First-principles data

[r²SCAN] monoclinic lanthanum lutetium oxide (space group P2_1/m), (001)-oriented surface, 13.3 Å film: calculated Eg = 3.20 eV [experiment: bulk LaLuO3 (perovskite, Pnma): optical gap 5.6 eV]
[DFT-LDA] trigonal ordered In0.5Ga0.5Sb (space group P3m1), (11-20)-oriented surface, 8.9 Å film: calculated Eg = 0.92 eV [experiment: bulk In0.5Ga0.5Sb (alloy, F-43m): band gap 0.34 eV]
[GGA-PBE] orthorhombic ordered TiSi0.5Ge0.5 (space group Pmmm): calculated Eg = 0.00 eV
[GGA-PBE] rhombohedral BiNaTe2 (space group R-3m), (11-20)-oriented surface, 6.8 Å film: calculated Eg = 0.43 eV